Simulation summary

At the r²SCAN level, CuZrHf (I4mm) shows a net magnetic moment of 0.0 μB/atom. According to r²SCAN+rVV10, InSiPS (R3m) has a net magnetic moment of 0.0 μB/atom. According to r²SCAN+U, RhFeCu2O4 (P2/m) has a net magnetic moment of 0.0 μB/atom. According to r²SCAN+U, RhCuO2 (P3m1) has a net magnetic moment of 0.0 μB/atom. According to r²SCAN, AuAg2PSe4 (Pmn2_1) has a net magnetic moment of 0.0 μB/atom. According to r²SCAN+rVV10, Zr2TmTe3 (P-62m) (remark: 4f moments left out) has a net magnetic moment of 0.0 μB/atom. According to HSE06, GeB2O5 (P2_1/c) has a net magnetic moment of 0.0 μB/atom. At the r²SCAN+rVV10 level, Rb2GeSbS4I (P2_1) shows a net magnetic moment of 0.0 μB/atom.